* CrGe$_{2}$ (No. 139): r2SCAN meta-GGA magnetic moment 0.00 Bohr magnetons per atom
* Ag(110) deposited on ZnGeAs$_{2}$(110): r2SCAN+rVV10 (remark: this method failed a lab check: work of separation) work of separation per unit area 1.29 J/m2
* Sb2Te2Se on In2Se3-tet: r2SCAN+rVV10 with HSE06 band edges (remark: this method failed a lab check: barrier for holes) valence band discontinuity ΔE$_{v}$ (positive if higher in In$_{2}$Se$_{3}$-tet) -0.196 eV
* a-HfO$_{2}$ with an AgNi overlayer: r2SCAN with HSE06 band edges (remark: a learned potential made the glass; doubtful) E$_{F}$ − E$_{v}$ at the interface 3.79 eV
* ScPt$_{3}$(110) deposited on cubic CdS(110): r2SCAN+rVV10 d$_{min}$ (film–substrate) 2.29 angstrom, interfacial dipole energy -0.0123 eV
* Na$_{3}$OCl(110) deposited on Y$_{2}$O$_{3}$(110): r2SCAN+rVV10 work of separation per unit area 1.26 J/m2, d$_{min}$ (film–substrate) 2.07 angstrom, interfacial dipole energy -2.18 eV
* P-3m1 CaZn2P2(0001) on P63/mmc WSe2(0001): r2SCAN+rVV10 with HSE06 band edges valence band discontinuity ΔE$_{v}$ (positive if higher in CaZn$_{2}$P$_{2}$) 0.657 eV, conduction band discontinuity ΔE$_{c}$ (positive if higher in CaZn$_{2}$P$_{2}$) 0.738 eV
* P42/mnm ZnF2(100) on Fm-3m SrTe(100): r2SCAN+rVV10 with HSE06 band edges valence band discontinuity ΔE$_{v}$ (positive if higher in ZnF$_{2}$) -4.05 eV, conduction band discontinuity ΔE$_{c}$ (positive if higher in ZnF$_{2}$) -0.0963 eV
* ScPt$_{3}$(100) deposited on CaZn$_{2}$P$_{2}$(10$\bar{1}$1): r2SCAN+rVV10 d$_{min}$ (film–substrate) 2.46 angstrom, interfacial dipole energy 1.48 eV
* Co$_{2}$FeAl(110) deposited on La$_{2}$Hf$_{2}$O$_{7}$(110): r2SCAN+rVV10 (remark: this method failed a lab check: work of separation) work of separation per unit area 0.901 J/m2
* interface of In$_{0.5625}$Ga$_{0.4375}$As$_{0.25}$P$_{0.75}$ with In$_{0.4375}$Al$_{0.1875}$Ga$_{0.375}$As on a (001) GaAs substrate: HSE06 + SOC conduction band discontinuity ΔE$_{c}$ (positive if higher in In$_{0.4375}$Al$_{0.1875}$Ga$_{0.375}$As) -0.129 eV, valence band discontinuity ΔE$_{v}$ (positive if higher in In$_{0.5625}$Ga$_{0.4375}$As$_{0.25}$P$_{0.75}$) -0.322 eV, calculated band gap E$_{g}$ of In$_{0.5625}$Ga$_{0.4375}$As$_{0.25}$P$_{0.75}$ 1.52 eV, calculated band gap E$_{g}$ of In$_{0.4375}$Al$_{0.1875}$Ga$_{0.375}$As 1.07 eV
* TaO$_{2}$(100) deposited on Cu$_{2}$CdSnTe$_{4}$(101): r2SCAN+rVV10 d$_{min}$ (film–substrate) 2.02 angstrom, interfacial dipole energy 0.0406 eV
* Ni$_{4}$Ga$_{3}$Ge (No. 146): r2SCAN meta-GGA volumetric mass density 8.73 g/cm3, formation energy ΔE$_{cp}$ relative to the most competing phases 12 meV atom⁻¹, cohesion energy 4.23 eV per atom, density of states at the Fermi level 0.24 per eV per atom
* I41/a BaMoO4(101) on R-3m Sb2Te3(0001): r2SCAN+rVV10 with HSE06 band edges valence band discontinuity ΔE$_{v}$ (positive if higher in BaMoO$_{4}$) -2.50 eV, conduction band discontinuity ΔE$_{c}$ (positive if higher in BaMoO$_{4}$) 2.81 eV
* HfS$_{2}$(0001) on a TlCl(110) substrate: r2SCAN+rVV10 with HSE06 band edges valence band discontinuity ΔE$_{v}$ (positive if higher in HfS$_{2}$) -0.759 eV, conduction band discontinuity ΔE$_{c}$ (positive if higher in HfS$_{2}$) -1.18 eV
* P63/mmc MoSe2(0001) on R-3c CaCO3(0001): r2SCAN+rVV10 work of separation per unit area 0.237 J/m2, d$_{min}$ (film–substrate) 2.94 angstrom, interfacial dipole energy -0.155 eV
* F-43m AlP(110) on Pnma LaYO3(110): r2SCAN+rVV10 with HSE06 band edges valence band discontinuity ΔE$_{v}$ (positive if higher in AlP) 2.05 eV, conduction band discontinuity ΔE$_{c}$ (positive if higher in AlP) -2.04 eV
* Cu(111) coating on bixbyite-structured Sc$_{2}$O$_{3}$(110): r2SCAN+rVV10 (remark: this method failed a lab check: a work of adhesion's change between two substrates) interface separation energy 1.03 J/m2, W$_{ad}$ (capped at 2γ_metal) 1.03 J/m2, contact angle 116 degrees
* BaHf0.75Ti0.25O3/La0.5Y0.5ScO3 on PrScO3(001): a dielectric-dependent hybrid + SOC valence band discontinuity ΔE$_{v}$ (positive if higher in BaHf$_{0.75}$Ti$_{0.25}$O$_{3}$) -0.112 eV, calculated band gap E$_{g}$ of BaHf$_{0.75}$Ti$_{0.25}$O$_{3}$ 4.53 eV, calculated band gap E$_{g}$ of La$_{0.5}$Y$_{0.5}$ScO$_{3}$ 6.23 eV
* vertical AlOCl/GeI$_{2}$ heterostructure of monolayers: r2SCAN+rVV10 E$_{b}$ 9.65 meV Å⁻², interlayer distance d 3.60 angstrom, interface dipole potential step -0.0505 eV
* W$_{5}$Si$_{3}$(101) deposited on LaMg(111), lattice match 2: r2SCAN+rVV10 work of separation per unit area 3.17 J/m2, d$_{min}$ (film–substrate) 2.61 angstrom, interfacial contact potential 2.08 eV
* W(110) coating on B-type pentoxide-structured Ta$_{2}$O$_{5}$(111): r2SCAN+rVV10 (remark: this method failed a lab check: a work of adhesion's change between two substrates) interface separation energy 1.81 J/m2, W$_{ad}$ (capped at 2γ_metal) 1.81 J/m2, contact angle 122 degrees
* Fd-3m HfW2(100) on F-43m BN(110): r2SCAN+rVV10 with HSE06 band edges (remark: this method failed a lab check: a barrier's change between two metals on one substrate) E$_{c}$ − E$_{F}$ at the interface 3.12 eV, E$_{F}$ − E$_{v}$ at the interface 2.67 eV
* Na$_{2}$O(111) on a Bi$_{2}$O$_{2}$Se(101) substrate: r2SCAN+rVV10 with HSE06 band edges valence band discontinuity ΔE$_{v}$ (positive if higher in Na$_{2}$O) -0.581 eV, conduction band discontinuity ΔE$_{c}$ (positive if higher in Na$_{2}$O) 2.06 eV